Computed values

With transition-state theory on r²SCAN+rVV10 (no better than guessing on published processes), we obtain for the initial uptake of MoCl5 after the inhibitor 1,2,4-triazole (100 Pa; a full layer wherever it stays) on bare Mo(110) versus amorphous Si3N4 with 4.3 NH2 and 4.3 NH per nm² (precursor at 10 Pa) (remark: this method missed its lab check on sticking probabilities; first steps on ideal surfaces, not a film's selectivity; one patch of a glass that a learned potential made; the slab has a lower form; this approach missed its lab check on selectivity; uptake on Mo(110) may be too high; uptake on Si3N4 may be too high) a log10(R_Mo(110)/R_Si3N4) for uptake at 250 °C of 0.0, a log10(R_Mo(110)/R_Si3N4) for uptake at 400 °C of 0.1 and a log10(R_Mo(110)/R_Si3N4) for uptake at 550 °C of 0.5.